Computed values

Calculations on Tc on Ga's site in wurtzite GaN (space group P63mc) (charge +2, spin 1, about C3v symmetry, nucleus: Tc with 4 N at 1.90 to 1.92 Å, part of the defect and with the most spin) with PBEsol on HSE06 geometries (remark: not checked against measurements) yield a ⁹⁹Tc quadrupole coupling χ = eQV_zz/h of -3.46 MHz.
Calculations on Tc on Al's site in α-Al2O3 (space group R-3c) (charge 0, spin 1, about C1 symmetry, nucleus: Tc with 6 O at 2.00 to 2.06 Å, part of the defect and with the most spin) with r2SCAN on HSE06 geometries (remark: not checked against measurements) yield a ⁹⁹Tc quadrupole coupling χ = eQV_zz/h of -55.9 MHz.
With PBEsol on HSE06 geometries, we obtain for a substitutional Tc impurity at the Ga site in Ga1 In1 O4 Zn1 (space group P2/m) (Ga and Zn ordered in rows, charge +1, spin 3/2, about Cs symmetry, nucleus: Tc with 5 O at 1.89 to 2.09 Å, part of the defect and with the most spin) (remark: not checked against measurements) a ⁹⁹Tc quadrupole coupling χ = eQV_zz/h of -51.1 MHz.
With r2SCAN on HSE06 geometries, we obtain for a Tc-on-Ge substitution (TcGe) in rutile GeO$_2$ (charge +1, spin 1, about C2h symmetry, nucleus: Tc with 6 O at 1.91 to 1.94 Å, part of the defect and with the most spin) (remark: not checked against measurements; the ground state is unsure) a ⁹⁹Tc quadrupole coupling χ = eQV_zz/h of 52.1 MHz.